r2SCAN+rVV10 shifted to the HSE06 gap run on C16H8N2 (space group P-1) finished: refractive index at long wavelengths = 2.10, electronic permittivity = 4.39, refractive index at 589 nm = 2.91, birefringence at long wavelengths = 0.783, birefringence at 589 nm = 2.340, onset of direct absorption at 1 per μm = 2.08 eV
r2SCAN shifted to the HSE06 gap run on KTlTiF6 (space group P312) finished: refractive index at long wavelengths = 1.56, electronic permittivity = 2.44, refractive index at 589 nm = 1.58, birefringence at long wavelengths = 0.011, birefringence at 589 nm = 0.011, Abbe number = 37
r2SCAN shifted to the HSE06 gap run on LiBaInO3 (space group P21/m) finished: refractive index at long wavelengths = 1.92, electronic permittivity = 3.67, refractive index at 589 nm = 1.96, birefringence at long wavelengths = 0.035, birefringence at 589 nm = 0.037, Abbe number = 33
r2SCAN+U shifted to the HSE06 gap run on Li3Fe2(PO4)2F2 (space group P-1) finished: refractive index at long wavelengths = 1.74, electronic permittivity = 3.02, refractive index at 589 nm = 1.87, birefringence at long wavelengths = 0.121, birefringence at 589 nm = 0.274, onset of direct absorption at 1 per μm = 2.13 eV
r2SCAN shifted to the HSE06 gap + SOC run on Li2CdI4 (space group I-4) finished: refractive index at long wavelengths = 1.94, electronic permittivity = 3.75, refractive index at 589 nm = 2.00, birefringence at long wavelengths = 0.008, birefringence at 589 nm = 0.009, Abbe number = 19
r2SCAN shifted to the HSE06 gap run on RaPb(SO4)2 (space group Pmc2_1) finished: refractive index at long wavelengths = 1.78, electronic permittivity = 3.16, refractive index at 589 nm = 1.80, birefringence at long wavelengths = 0.012, birefringence at 589 nm = 0.012, Abbe number = 53
r2SCAN shifted to the HSE06 gap run on RbH2PO3S (space group Cm) finished: refractive index at long wavelengths = 1.66, electronic permittivity = 2.76, refractive index at 589 nm = 1.68, birefringence at long wavelengths = 0.124, birefringence at 589 nm = 0.133, Abbe number = 46
r2SCAN shifted to the HSE06 gap run on LaCuMgSe3 (space group P21/m) finished: refractive index at long wavelengths = 2.68, electronic permittivity = 7.20, refractive index at 589 nm = 2.96, birefringence at long wavelengths = 0.142, birefringence at 589 nm = 0.167, onset of direct absorption at 1 per μm = 2.03 eV
r2SCAN+rVV10 shifted to the HSE06 gap run on Rb2NaVS4 (space group Fddd) finished: refractive index at long wavelengths = 2.05, electronic permittivity = 4.21, refractive index at 589 nm = 2.22, birefringence at long wavelengths = 0.021, birefringence at 589 nm = 0.025, onset of direct absorption at 1 per μm = 2.86 eV
r2SCAN shifted to the HSE06 gap run on Cs3CaZn2F9 (space group P-3m1) finished: refractive index at long wavelengths = 1.56, electronic permittivity = 2.42, refractive index at 589 nm = 1.56, birefringence at long wavelengths = 0.000, birefringence at 589 nm = 0.000, Abbe number = 89
r2SCAN+rVV10 shifted to the HSE06 gap run on KNaMgTe2 (space group I-4m2) finished: refractive index at long wavelengths = 2.22, electronic permittivity = 4.91, refractive index at 589 nm = 2.39, birefringence at long wavelengths = 0.045, birefringence at 589 nm = 0.079, onset of direct absorption at 1 per μm = 2.76 eV
r2SCAN+U+rVV10 shifted to the HSE06 gap run on Mn3GeBr8 (space group R-3m) finished: refractive index at long wavelengths = 2.08, electronic permittivity = 4.32, refractive index at 589 nm = 2.15, birefringence at long wavelengths = 0.072, birefringence at 589 nm = 0.086, Abbe number = 19